Calculated properties

Calculations on SiClF adsorbate on Ru/Si-terminated RuSi(110) in the CsCl structure with rev-vdW-DF2 yield a shortest bond from adsorbate Si to surface Ru of 2.42 Å, a shortest bond from adsorbate Si to surface Si of 2.91 Å, a F-Si bond length within the adsorbate of 1.62 Å and a Si-Cl bond length within the adsorbate of 2.08 Å. With rev-vdW-DF2, we obtain for SiOH adsorbed on the Ru (0001) facet a shortest bond from adsorbate Si to surface Ru of 2.35 Å, a O-H bond length within the adsorbate of 0.97 Å and a O-Si bond length within the adsorbate of 1.64 Å. With r2SCAN+rVV10, we obtain for SiF4 adsorbate on a clean RuAl(110) substrate (non-dissociative adsorption, θ = 1.00 nm⁻²) (remark: partly dissociated, with a bond stretched by over 18%; at best metastable, as a reacted form is lower in r2SCAN+rVV10) a shortest bond from adsorbate Si to surface Ru of 2.37 Å, a shortest bond from adsorbate F to surface Ru of 2.36 Å, a shortest bond from adsorbate F to surface Al of 1.88 Å and a largest change in Si-F bond length on adsorption of 0.309 Å.